| Compound | Space group | Functional | Remark | top zone-centre optical mode [1/cm] |
|---|---|---|---|---|
| La$_6$TaO$_{12}$ | R-3, rhombohedral | r2SCAN | without LO-TO splitting | 696 |